Simulation summary

| Crystal | Case | Theory | Remark | Rigid-band EF − E_CBM of the pure host at equal electron concentration [eV] | Rigid-band density of states at the Fermi level of the undoped host at the same electron concentration [per eV per cm³] |
|---|---|---|---|---|---|
| Nb-substituted ZnO (P63mc, Zn-site dopant fraction 2.78%, dopant concentration 1.2×10²¹ cm⁻³) | periodic array of neutral dopants, at the undoped r2SCAN lattice, site symmetry m, no spin-orbit coupling | LAK on r2SCAN geometries | not checked against measurements; another form is close in energy, and other methods may prefer it | 1.181 | 2e+21 |